First-principles data

* La2CoGe2 [C2/m, monoclinic], neutral Vac_La center (8-fold site), 30-atom host supercell: r2SCAN density of states N(E) averaged over approximately EF ± 0.4 eV 0.824 states/eV per atom
* ordered In0.5Ga0.5Ag3 [P4/mmm, tetragonal]: r2SCAN density of states N(E) averaged over approximately EF ± 0.4 eV 0.296 states/eV per atom
* Pt4Ni3Al2 [C2/m, monoclinic]: HSE06 density of states N(E) averaged over approximately EF ± 0.4 eV 0.566 states/eV per atom
* RuFeCoGa [F-43m, cubic], Pd_Co center, substituted fraction x = 1/8: r2SCAN density of states N(E) averaged over approximately EF ± 0.4 eV 0.550 states/eV per atom, spin polarization near the Fermi level -16.03 %, largest local magnetic moment (spin contribution) 3.064 μ_B